Calculated properties

CaZn3O4 (Fmm2), I-4 configuration; RPBE; relative energy vs. I-42m ordering -0.001 meV/atom
Hf3ZrO8 (Pmm2); MACE-MPA-0 (machine-learned potential); relative energy vs. I-42m ordering -0.198 meV/atom
ordered ZnSe0.5Te0.25S0.25 (Amm2); SevenNet-0 (machine-learned potential); relative energy vs. I-42m ordering 12.27 meV/atom
ordered AlP0.25As0.75 (Pmm2); DFT-PBE; relative energy vs. I-42m ordering 0.765 meV/atom
LaBiAl2O6 (P4/nbm); DFT (LDA); relative energy vs. I-42m ordering 3.591 meV/atom